First-principles data

monoclinic Sr(N3)Cl in P2_1/m by r²SCAN -> shear modulus 25 GPa, Young's modulus of elasticity 63 GPa
monoclinic YMoN2 in P2/c by r²SCAN -> shear modulus 127 GPa, Young's modulus of elasticity 316 GPa